Calculated properties

We ran LDA on Sc₃ZnIn₃Si₂ (space group P6̄2m) and found that its density of states within about 0.2 eV of the Fermi level is 0.595 states/eV per atom.